With HSE06 ΔSCF, we obtain for a Si atom (bonded to 2 O at 1.61 to 1.62 Å, 1 N at 1.70 Å and 1 Si at 2.33 Å; bonded to the added N; 1.3 Å into the amorphous SiO2 from the interface) at a Si dangling bond (backed by two O and one Si) with added NH2 (charge 0; 1.7 Å into the amorphous SiO2 from the interface) in a stack of SiO2/Si(110) interface (remark: atoms' shifts narrowly missed their lab check; one small model of the interface; the frozen core made Si's shifts 12% too large in test molecules) a change in the same atom's Si 2p binding energy on introducing the defect of 0.11 eV.